Simulation summary

[transition-state theory on r2SCAN+rVV10] clean (100) surface of TiN, dicarbonyl(cyclopentadienyl)(ethyl)ruthenium adsorbed on a full inhibitor layer of acetylacetone (enol) (bound by Hacac → C5H7O2* + ½ H2; 3.4 per nm²), 1.78 nm² cell, gas at 10 Pa (remark: not checked against measurements; its electronic state is in doubt; with estimated vibrations): log10(equilibrium coverage) of the molecularly adsorbed species at 250 °C, as a fraction of sites and with reactions neglected = -9.7
[transition-state theory on r2SCAN+rVV10] clean Cu(111), triisobutylaluminium adsorbed on a full inhibitor layer of aniline (bound by aniline → C6H6N* + ½ H2; 5.4 per nm²), less one molecule per cell,, 1.48 nm² cell, gas at 10 Pa (remark: not checked against measurements; with estimated vibrations): log10(equilibrium coverage) of the molecularly adsorbed species at 250 °C, as a fraction of sites and with reactions neglected = -9.9
[transition-state theory on r2SCAN+rVV10] amorphous HfO2 surface bearing 6.7 OH groups per nm², tetraisopropoxohafnium adsorbed on a full inhibitor layer of (dimethylamino)trimethylsilane (bound by SiMe3(NMe2) + H* → SiC3H9* + C2H7N; 2.5 per nm²), 1.19 nm² cell, gas at 10 Pa (remark: not checked against measurements; crowded by its periodic images; one patch of a glass that a learned potential made; with estimated vibrations): log10(equilibrium coverage) of the molecularly adsorbed species at 250 °C, as a fraction of sites and with reactions neglected = -6.7
[transition-state theory on optB88-vdW//r2SCAN+rVV10] clean Ru(0001), (1-ethyl-1,4-cyclohexadiene)(ethylbenzene)ruthenium adsorbed on a full inhibitor layer of (dimethylamino)trimethylsilane (bound by SiMe3(NMe2) → SiC5H14N* + ½ H2; 1.9 per nm²), 1.57 nm² cell, gas at 10 Pa (remark: not checked against measurements; with estimated vibrations): log10(equilibrium coverage) of the molecularly adsorbed species at 250 °C, as a fraction of sites and with reactions neglected = -6.9